Calculated properties

Within r2SCAN+rVV10, H2O adsorbed on a full inhibitor layer of isopropanol (bound by iPrOH → C3H7O* + ½ H2; 4.0 per nm²) on clean W(110) (1.48 nm² cell) (remark: includes a rearrangement of the surface) is found to have a nearest-neighbour distance from the molecule's O to surface W of 2.29 angstrom, a nearest-neighbour distance from the molecule's H to surface O of 1.86 angstrom and an adsorbate net charge from Bader analysis of -0.02 e.